In2AlAsSb2 (Imm2, #44); DFT-LDA; volume: 29.6 Å³/atom
ordered Sn0.5Ge0.5F2 (C222_1, #20); DFT (PBEsol); volume: 16.6 Å³/atom
ordered Sn0.5Si0.5C (P3m1, #156), neutral vacant C site (site 1 of 6), 36-atom host supercell, chemical potentials taken from the elemental phases; DFT (PBE) (remark: doubtful: it includes the strain energy of another functional's geometry); formation energy: 1.00 eV
PdTeSe (P3m1), (11-20) surface, 7.9 Å film; r2SCAN meta-GGA; work function: 4.74 eV